Simulation summary

monoclinic Bi₄As₃Se [Pm, no. 6]
functional: r²SCAN
compression modulus: 38 GPa

hexagonal potassium scandium telluride KScTe₂ [P6₃/mmc, no. 194]
functional: PBEsol
compression modulus: 33 GPa

Ti2RuNi2Si5 [I4mm], I4mm order with 69% unlike pairs
functional: PBEsol
compression modulus: 177 GPa

hexagonal Pd-Au-In compound Pd₇AuIn₄ [P-6m2, no. 187]
functional: PET-OMat-S (machine-learned potential)
compression modulus: 123 GPa

TaIr3 [I4/mmm]
functional: PBEsol
compression modulus: 352 GPa

trigonal ordered Pb₂SnS₀.₅Te₂.₅ [P3m1, no. 156]
functional: PBEsol
compression modulus: 47 GPa

PdNi2Sn [P4/mmm]
functional: PBEsol
compression modulus: 185 GPa

hexagonal Mo-Pt compound MoPt₃ [P6₃/mmc, no. 194]
functional: MACE-MPA-0 (machine-learned potential)
compression modulus: 269 GPa

rhombohedral Lu₂MgSiO₆ [R-3, no. 148]
functional: PBEsol
compression modulus: 158 GPa

tetragonal Fe-Co-Ag-Ga compound FeCo₄AgGa₂ [P4/mmm, no. 123]
functional: MACE-MPA-0 (machine-learned potential)
compression modulus: 166 GPa

zinc-blende Si₀.₅Ge₀.₅ [F-43m, no. 216]
functional: r²SCAN
compression modulus: 85 GPa

KRb3Li4Te4 [P-1]
functional: PET-OMat-S+D3(BJ) (machine-learned potential)
compression modulus: 21 GPa

trigonal barium hafnium vanadium oxide BaHfV₂O₈ [P-3m1, no. 164]
functional: CHGNet 0.3.0 (machine-learned potential)
compression modulus: 49 GPa

monoclinic GdC₂ (gadolinium dicarbide) [C2/c, no. 15]
functional: r²SCAN
compression modulus: 98 GPa

cubic strontium tin sulfide SrSnS₃ [Pm-3m, no. 221]
functional: PBEsol
compression modulus: 62 GPa

hexagonal manganese zinc germanide Mn₆ZnGe [P-6m2, no. 187]
functional: MACE-MPA-0 (machine-learned potential)
compression modulus: 98 GPa

tetragonal zirconium iridium copper silicide Zr₂Ir₃CuSi₄ [P-4m2, no. 115]
functional: HSE06
compression modulus: 206 GPa

trigonal ordered TaPtSe₂.₅Te₁.₅ [P3m1, no. 156]
functional: rVV10
compression modulus: 41 GPa

cubic Ti-Mo-Cu compound TiMo₄Cu [F-43m, no. 216]
functional: MACE-MPA-0 (machine-learned potential)
compression modulus: 154 GPa

TiNi6Ge6 [P6/mmm]
functional: MACE-MPA-0 (machine-learned potential)
compression modulus: 159 GPa

tetragonal Ag-Al compound AgAl₅ [P4/mmm, no. 123]
functional: PET-OMat-S (machine-learned potential)
compression modulus: 78 GPa

orthorhombic Ti-Ir compound TiIr₂ [Pnma, no. 62]
functional: r²SCAN
compression modulus: 284 GPa

monoclinic vanadium nickel cobalt silicide V₃NiCo₄Si₄ [Pm, no. 6]
functional: PET-OMat-S (machine-learned potential)
compression modulus: 195 GPa

tetragonal Pt-Pd-Au-Ga compound PtPdAuGa [P4mm, no. 99]
functional: PBEsol
compression modulus: 195 GPa